NH3 on Mo(321) precovered with 1.2 ethylbenzene molecules per nm², 1.67 nm² cell, PhEt: ethylbenzene by rev-vdW-DF2 => q_ads (Bader) 0.05 e, adsorbate-induced work function change -0.25 eV, largest harmonic frequency of the adsorbed species 3435 1/cm
SiH2I2 adsorbed on Si-terminated NiSi2(111) precovered with 15.6 Ni per nm², 1.15 nm² cell by rev-vdW-DF2 (remark: an adsorbed state may be short-lived; it may split as it lands) => q_ads (Bader) -0.08 e, adsorbate-induced work function change -0.05 eV, largest harmonic frequency of the adsorbed species 1665 1/cm
IrCl3 adsorbed on Ir(111) with an Cl precoverage of 7.8 nm⁻², in-plane cell area 1.03 nm² by rev-vdW-DF2 (remark: the layer rearranges into a higher form than its reference, and a lower one may exist; an adsorbed state may be short-lived; the search may have missed a lower arrangement of the layer) => q_ads (Bader) -0.30 e, adsorbate-induced work function change 0.19 eV, largest harmonic frequency of the adsorbed species 347 1/cm
cyclo-[C(CHCH)CCCHCH] on Al-terminated NiAl(100) by rev-vdW-DF2 => q_ads (Bader) -3.22 e, adsorbate-induced work function change, one adsorbate per 1.0 nm² -0.29 eV, largest harmonic frequency of the adsorbed species 3101 1/cm
cyclic CH(O)CHCHCH2CHCH adsorbed on the Rh(100) surface by rev-vdW-DF2 => q_ads (Bader) -0.55 e, adsorbate-induced work function change, one adsorbate per 1.16 nm² -0.84 eV, largest harmonic frequency of the adsorbed species 3040 1/cm
GaEt3 adsorbed on bare monoclinic HfO2(001), coverage 0.95 per nm², intact by r²SCAN+rVV10 (remark: the surface is metastable, as it has a lower form) => adsorbate net charge from Bader analysis 0.03 e, ΔE_vac on adsorption -0.43 eV
AlFI adsorbed on the ZrAl3(110) surface, D0₂₃ structure, Al-terminated by rev-vdW-DF2 => q_ads (Bader) -0.72 e, adsorbate-induced work function change, one adsorbate per 1.47 nm² 0.29 eV, largest harmonic frequency of the adsorbed species 485 1/cm
SiF_ads on platinum (111) by rev-vdW-DF2 => q_ads (Bader) 1.35 e, adsorbate-induced work function change, one adsorbate per 1.29 nm² 0.00 eV, largest harmonic frequency of the adsorbed species 910 1/cm
Sn(NMe2)4 adsorbed on GaN(0001), with NH2 on three in four of the top Ga atoms and NH3 on the rest, molecularly adsorbed at 0.95 per nm² by r²SCAN+rVV10 (remark: the slab has an unscreened polarization field) => adsorbate net charge from Bader analysis 0.00 e, ΔE_vac on adsorption -0.19 eV
CH3(ads) on (Al,Rh)-terminated RhAl(110) with CH2CHCH2(ads) already present at 3.0 nm⁻², in-plane cell area 1.01 nm² by rev-vdW-DF2 => q_ads (Bader) -0.26 e, adsorbate-induced work function change -0.02 eV, largest harmonic frequency of the adsorbed species 3020 1/cm
Br adatom on Si-precovered (11.8 per nm²), Si-terminated Mo3Si(110), in-plane cell area 1.35 nm² by rev-vdW-DF2 (remark: the surface itself rearranges) => q_ads (Bader) -0.63 e, adsorbate-induced work function change 0.21 eV, largest harmonic frequency of the adsorbed species 189 1/cm